First-principles data

[PBEsol] GaZr2 in #194: density of states N(E) averaged over approximately E_F ± 0.2 eV = 0.940 states/eV per atom, Drude plasma energy ħω_p averaged over directions = 4.152 eV, free-carrier plasma energy in the ab plane = 3.454 eV, Drude plasma energy ħω_p along the c axis = 5.277 eV, product of resistivity and electron mean free path, averaged over directions = 11.02 10⁻¹⁶ Ω m², basal-plane ρλ = 15.37 10⁻¹⁶ Ω m²
[LDA] Ga3AlAs3N in R3m: density of states N(E) averaged over approximately E_F ± 0.2 eV = 0.079 states/eV per atom
[LDA] ScSi2TaO8 in I-4 (remark: doubtful: it includes the strain energy of another functional's geometry): formation enthalpy = -3.3 eV atom⁻¹
[PET-OMat-S (machine-learned potential)] AgAlBaMg2 in #107: formation enthalpy = -0.2 eV atom⁻¹